Calculated properties

With r2SCAN+rVV10, we obtain for a PtP2(110)/CuInSe2(110) stack a separation work of 1.45 J/m2, a minimum atom–atom distance between film and substrate of 2.27 Å and a dipole-induced potential shift at the interface of 0.200 eV.

With r2SCAN+rVV10, we obtain for a Co2FeSi(110)/YPt2(110) stack a separation work of 3.34 J/m2, a minimum atom–atom distance between film and substrate of 2.39 Å and a ΔΦ (Co2FeSi relative to YPt2) of 0.618 eV.

With r2SCAN+rVV10, we obtain for a hexagonal CdS(10-10)/ThOSe(001) stack a separation work of 0.428 J/m2, a minimum atom–atom distance between film and substrate of 2.95 Å and a dipole-induced potential shift at the interface of 0.00687 eV.

With DFT-r2SCAN, we obtain for Zr dissolved in Cu at 650 K a grain boundary segregation free energy of -1.03 eV, a strongest segregation energy of -1.22 eV and a solute-induced volume change ΔV per solute atom of 11.8 Å3.